According to r2SCAN+rVV10, the ligand transfer O* + BF3 → O-BF2* + F*, which hands F to a top In atom (originally bonded to 5 O) on bare bixbyite In2O3(111) (1.78 nm² cell) (remark: the ligand ends on another atom) has a F-In distance in the product between the atoms that were meant to bond of 3.65 Å and a length of the newly formed B-O bond in the product of 1.35 angstrom.